Simulation summary

[DFT (PBEsol)] CoNiCu (space group I4mm), (100) surface, 3.7 Å film: mean nearest-neighbour (NN) spacing = 2.327 angstrom, slab thickness d between the centres of the outermost atoms = 2.494 angstrom, min. internuclear distance = 2.120 angstrom
[PBE+D3(BJ)] BiTeCl (space group P63mc), sheet, 3L: mean nearest-neighbour (NN) spacing = 2.967 angstrom, vertical height h between the lowest and highest atoms = 15.94 angstrom, average spacing between adjacent layers = 6.270 angstrom
[DFT (PBEsol)] ordered Cd0.5Zn0.5Se(010) slab (space group Cm), film 4.1 angstroms in thickness: mean nearest-neighbour (NN) spacing = 2.418 angstrom, slab thickness d between the centres of the outermost atoms = 2.962 angstrom, min. internuclear distance = 2.364 angstrom
[DFT (PBEsol)] ScVAl2(110) slab (space group Pmmm), film 9.1 angstroms in thickness: mean nearest-neighbour (NN) spacing = 2.620 angstrom, slab thickness d between the centres of the outermost atoms = 7.507 angstrom, min. internuclear distance = 2.422 angstrom
[DFT (PBE)] PtNiGeSi(010) slab (space group P21/m), film 5.4 angstroms in thickness: mean nearest-neighbour (NN) spacing = 2.325 angstrom, slab thickness d between the centres of the outermost atoms = 3.705 angstrom, min. internuclear distance = 2.235 angstrom
[DFT (PBEsol)] PbSi5 (space group C2/m), (110) surface, 3.9 Å film: mean nearest-neighbour (NN) spacing = 2.428 angstrom, slab thickness d between the centres of the outermost atoms = 3.538 angstrom, min. internuclear distance = 2.280 angstrom
[DFT (PBEsol)] Ni2TlS2 (space group I4/mmm), (100) surface, 5.6 Å film: mean nearest-neighbour (NN) spacing = 2.307 angstrom, slab thickness d between the centres of the outermost atoms = 3.974 angstrom, min. internuclear distance = 2.061 angstrom
[PBE+D3(BJ)] TiVSnS6 (space group Cm), sheet, 2L: mean nearest-neighbour (NN) spacing = 2.401 angstrom, vertical height h between the lowest and highest atoms = 8.557 angstrom, average spacing between adjacent layers = 5.565 angstrom
[DFT (PBE)] B2AlN3(100) slab (space group I-4m2), film 6.8 angstroms in thickness: mean nearest-neighbour (NN) spacing = 1.597 angstrom, slab thickness d between the centres of the outermost atoms = 5.610 angstrom, min. internuclear distance = 1.504 angstrom
[DFT (PBE)] Mg2Sb2Se3S3, sheet: mean nearest-neighbour (NN) spacing = 2.474 angstrom, vertical height h between the lowest and highest atoms = 3.739 angstrom, lattice parameter a = 6.590 angstrom, b lattice parameter = 11.42 angstrom, mean separation ⟨d⟩ between selenium and its 3 closest neighbors = 2.716 angstrom, mean separation ⟨d⟩ between sulfur and its 3 closest neighbors = 2.578 angstrom
[DFT (PBEsol)] trigonal Te(10-11) slab, film 9.6 angstroms in thickness: mean nearest-neighbour (NN) spacing = 2.888 angstrom, slab thickness d between the centres of the outermost atoms = 6.059 angstrom, min. internuclear distance = 2.861 angstrom
[DFT (PBEsol)] CuBiOTe(100) slab (space group P4/nmm), film 8.0 angstroms in thickness: mean nearest-neighbour (NN) spacing = 2.329 angstrom, slab thickness d between the centres of the outermost atoms = 6.168 angstrom, min. internuclear distance = 2.117 angstrom